## CsYZnTe3 (Cmcm)
HSE06 results
computed direct band gap: 2.14 eV

## ordered Cd₀.₅Zn₀.₅Te (I4̄2d)
HSE06 results
computed direct band gap: 1.79 eV
computed Eg (with SOC): 1.49 eV

## NbNaSe₂ (P6₃/mmc)
HSE06 results
computed direct band gap: 1.57 eV

## Sc2Se2S (C2/m)
HSE06 results
computed direct band gap: 2.37 eV